First-principles data

HSE06@PBE predicts that ordered AlSe0.25S0.75 [P3m1, #156] has a theoretical smallest valence-to-conduction band gap at the same k-point of 3.147 eV.

Measurements on AlAs (zincblende, F-43m) find a bulk modulus of 77 GPa. CHGNet 0.3.0 (machine-learned potential) gives wurtzite AlAs [P63mc] a B_0 of 59 GPa.

PET-OMat-S (machine-learned potential) predicts that Bi2SbTe3 [P-3m1, #164] (remark: doubtful: it relaxed to a cell whose proportions differ from the given one's by over 8%; without LO-TO splitting) has a highest optical phonon frequency at Γ of 113 cm-1.

MACE-MPA-0+D3(BJ) (machine-learned potential) gives In5P2As2Sb [R3m] a B_0 of 58 GPa.